Sc2NiGe (P21/m) by r2SCAN => electrons per atom (filled shells, Ge 4p) 3.5, band centre from the Fermi level (filled shells, Ge 4p) -2.72 eV
orthorhombic yttrium indium telluride (YInTe3) (Ama2) by r2SCAN+rVV10 => electrons per atom (filled shells, Y 4d) 1.8, electrons per atom (filled shells, In 5s) 1.1, band centre from the valence band top (filled shells, In 5s) -5.89 eV, electrons per atom (filled shells, In 5p) 1.7, electrons per atom (filled shells, Te 5s) 1.7, band centre from the valence band top (filled shells, Te 5s) -10.52 eV
tetragonal intermetallic Ru2TiAl (P4/mmm) by r2SCAN => electrons per atom (filled shells, Ru 4d) 7.5, band centre from the Fermi level (filled shells, Ru 4d) -2.29 eV, electrons per atom (filled shells, Ti 3d) 2.7, band centre from the Fermi level (filled shells, Ti 3d) -2.40 eV, electrons per atom (filled shells, Al 3p) 2.2, band centre from the Fermi level (filled shells, Al 3p) -3.21 eV
Ca2ZnSi3 (Imm2) by r2SCAN => electrons per atom (filled shells, Zn 3d) 9.9, band centre from the Fermi level (filled shells, Zn 3d) -7.76 eV, electrons per atom (filled shells, Si 3p) 3.6, band centre from the Fermi level (filled shells, Si 3p) -3.13 eV
triclinic C12H20N4O2 (P-1) by r2SCAN+rVV10 => electrons per atom (filled shells, N 2p) 3.4, band centre from the valence band top (filled shells, N 2p) -5.17 eV
rhombohedral GeAs2Te4 (R-3m) by r2SCAN+rVV10 => electrons per atom (filled shells, Ge 4s) 1.8, band centre from the valence band top (filled shells, Ge 4s) -7.56 eV, electrons per atom (filled shells, Ge 4p) 2.2, band centre from the valence band top (filled shells, Ge 4p) -4.17 eV, electrons per atom (filled shells, As 4s) 1.9, band centre from the valence band top (filled shells, As 4s) -10.98 eV
rhombohedral intermetallic Ca2LaNi8Pt (R-3m) by r2SCAN => electrons per atom (filled shells, La 5d) 2.6, band centre from the Fermi level (filled shells, La 5d) -2.93 eV, electrons per atom (filled shells, La 4f) 0.3, band centre from the Fermi level (filled shells, La 4f) -1.89 eV, electrons per atom (filled shells, Ni 3d) 8.9, band centre from the Fermi level (filled shells, Ni 3d) -1.79 eV
cubic intermetallic VMnRuZn (F-43m) by r2SCAN => electrons per atom (filled shells, V 3d) 3.9, band centre from the Fermi level (filled shells, V 3d) -2.40 eV, electrons per atom (filled shells, Mn 3d) 5.7, band centre from the Fermi level (filled shells, Mn 3d) -3.04 eV, electrons per atom (filled shells, Ru 4d) 7.6, band centre from the Fermi level (filled shells, Ru 4d) -2.83 eV
rhombohedral intermetallic SrPt4Ga2Al (R-3m) by r2SCAN => electrons per atom (filled shells, Al 3p) 2.1, band centre from the Fermi level (filled shells, Al 3p) -5.21 eV
monoclinic barium silver manganese selenide (BaAgMnSe3) (P2_1/m) by r2SCAN => electrons per atom (filled shells, Se 4p) 5.0, band centre from the Fermi level (filled shells, Se 4p) -2.52 eV
tetragonal thallium iridium fluoride (Tl2IrF6) (I4/mmm) by r2SCAN => electrons per atom (filled shells, Tl 6s) 1.9, band centre from the valence band top (filled shells, Tl 6s) -3.07 eV, electrons per atom (filled shells, Tl 6p) 0.4, band centre from the valence band top (filled shells, Tl 6p) -4.51 eV, electrons per atom (filled shells, Ir 5d) 6.5, band centre from the valence band top (filled shells, Ir 5d) -3.30 eV
monoclinic yttrium rhenium oxide (Y3ReO8) (P2_1/c) by r2SCAN => electrons per atom (filled shells, Y 4d) 1.1, band centre from the valence band top (filled shells, Y 4d) -2.42 eV, electrons per atom (filled shells, Re 5d) 3.8, band centre from the valence band top (filled shells, Re 5d) -5.38 eV, electrons per atom (filled shells, O 2p) 4.8, band centre from the valence band top (filled shells, O 2p) -2.20 eV
monoclinic calcium hafnium vanadium oxide (Ca2HfVO6) (C2/m) by r2SCAN+U => electrons per atom (filled shells, Hf 5d) 1.8, band centre from the valence band top (filled shells, Hf 5d) -4.39 eV, electrons per atom (filled shells, V 3d) 2.9, band centre from the valence band top (filled shells, V 3d) -3.61 eV, electrons per atom (filled shells, O 2p) 5.1, band centre from the valence band top (filled shells, O 2p) -3.38 eV
hexagonal erbium beryllium chromium sulfide (Er3BeCrS7) (P6_3) by r2SCAN => electrons per atom (filled shells, Er 5d) 1.8, electrons per atom (filled shells, Cr 3d) 4.8, band centre from the valence band top (filled shells, Cr 3d) -2.45 eV, electrons per atom (filled shells, S 3p) 4.7, band centre from the valence band top (filled shells, S 3p) -2.46 eV
KSbP2Se6 (P21) by r2SCAN+rVV10 => electrons per atom (filled shells, Se 4p) 4.5, band centre from the valence band top (filled shells, Se 4p) -2.03 eV
tetragonal Ba8As5Br (I-4) by r2SCAN+rVV10 => electrons per atom (filled shells, Ba 5p) 6.0, band centre from the valence band top (filled shells, Ba 5p) -13.22 eV, electrons per atom (filled shells, As 4s) 1.8, band centre from the valence band top (filled shells, As 4s) -8.76 eV, electrons per atom (filled shells, As 4p) 5.0, band centre from the valence band top (filled shells, As 4p) -0.83 eV
hexagonal intermetallic Mg3RuRh2In3 (P-62m) by r2SCAN => electrons per atom (filled shells, Ru 4d) 7.7, band centre from the Fermi level (filled shells, Ru 4d) -1.64 eV, electrons per atom (filled shells, Rh 4d) 8.7, band centre from the Fermi level (filled shells, Rh 4d) -1.95 eV, electrons per atom (filled shells, In 5s) 1.3, band centre from the Fermi level (filled shells, In 5s) -6.03 eV
trigonal indium gallium thorium chloride (InGaThCl6) (P-31c) by r2SCAN+rVV10 => electrons per atom (filled shells, In 5s) 1.9, band centre from the valence band top (filled shells, In 5s) -1.88 eV, electrons per atom (filled shells, In 5p) 0.7, electrons per atom (filled shells, Ga 4s) 2.0, band centre from the valence band top (filled shells, Ga 4s) -2.63 eV, electrons per atom (filled shells, Ga 4p) 0.8
trigonal potassium silver tin chloride (K3Ag2SnCl9) (P-3m1) by r2SCAN+rVV10 => electrons per atom (filled shells, K 3p) 6.0, band centre from the Fermi level (filled shells, K 3p) -13.50 eV, electrons per atom (filled shells, Ag 4d) 9.8, band centre from the Fermi level (filled shells, Ag 4d) -2.72 eV, electrons per atom (filled shells, Sn 5s) 1.1, band centre from the Fermi level (filled shells, Sn 5s) -9.43 eV
hexagonal potassium zinc phosphide (KZnP) (P-6m2) by r2SCAN+rVV10 => electrons per atom (filled shells, K 3p) 6.0, band centre from the valence band top (filled shells, K 3p) -14.54 eV, electrons per atom (filled shells, Zn 3d) 10, band centre from the valence band top (filled shells, Zn 3d) -7.12 eV, electrons per atom (filled shells, P 3p) 4.7, band centre from the valence band top (filled shells, P 3p) -2.19 eV
orthorhombic LiNiGeO4 (Imma) by r2SCAN+U => electrons per atom (filled shells, O 2p) 5.0, band centre from the valence band top (filled shells, O 2p) -3.51 eV
monoclinic Pb2Cu(PO4)2 (C2/m) by r2SCAN+U => electrons per atom (filled shells, Pb 6s) 1.9, band centre from the valence band top (filled shells, Pb 6s) -4.83 eV, electrons per atom (filled shells, Pb 6p) 0.8, band centre from the valence band top (filled shells, Pb 6p) -3.27 eV, electrons per atom (filled shells, Cu 3d) 9.2, band centre from the valence band top (filled shells, Cu 3d) -3.34 eV
orthorhombic gadolinium lutetium oxide (GdLuO3) (Pnma) by r2SCAN => electrons per atom (filled shells, Lu 4f) 14, band centre from the valence band top (filled shells, Lu 4f) -1.42 eV, electrons per atom (filled shells, O 2p) 4.9, band centre from the valence band top (filled shells, O 2p) -1.98 eV
rhombohedral MnCr2GeTe6 (R3) by r2SCAN+rVV10 => electrons per atom (filled shells, Ge 4p) 2.3, electrons per atom (filled shells, Te 5s) 1.8, band centre from the Fermi level (filled shells, Te 5s) -11.41 eV, electrons per atom (filled shells, Te 5p) 4.4, band centre from the Fermi level (filled shells, Te 5p) -2.94 eV